Calculated properties

Ba5Ho8Mn4O21 in I4/m, No. 87
functional: r²SCAN+U
Curie Weiss temperature without 4f moments: -24 K

NaAg2ICl8 in P2/m, No. 10
functional: r²SCAN+rVV10
electron mass (along b): 5.0 m_e
electron mass (along a): 5.8 m_e

SrCa2VF8 in P2/m
functional: r²SCAN+U
site moments (V): 2.33 μB

PuBrCl2 in Cc, No. 9
functional: r²SCAN+rVV10
net magnetic moment: 1.25 μB/atom